First-principles data

Crystal & Space group & Method & Result \\
\hline
Mg₃V₂O₈ & Cmce & r2SCAN meta-GGA & formation energy -2.8 eV atom⁻¹ \\
Ca₂NiO₃Br & P4/nmm & r2SCAN+U+rVV10 & ρ_calc 4.29 g cm⁻³; formation energy ΔEcp relative to the most competing phases 41 meV/atom; DOS at EF 0.15 per eV per atom \\